First-principles data

crystal, case, theory, remark, areal number density of film N to electrode Hf contacts [per nm²], shortest contact distance between film N and electrode Hf atoms [Å], average N(film)–Hf(electrode) contact distance [Å], areal number density of film Al to electrode Hf contacts [per nm²], shortest contact distance between film Al and electrode Hf atoms [Å], average Al(film)–Hf(electrode) contact distance [Å]
a shorted capacitor of wurtzite Al0.75Y0.25N (0001) between Hf-ended HfN(111) electrodes, "8 cation planes thick, ordered alloy with zigzag chains of the rarer cation, rock-salt HfN strained to fit the film, abrupt single-domain model, at the interface that the polarization points toward", r2SCAN+rVV10, not checked against measurements, 2.7, 2.41, 2.41, 24.2, 2.95, 3.06